At the PET-OMAD-S (machine-learned potential) level, Hg2BeS2Se (space group #119) shows an E_f of -0.4 eV per atom.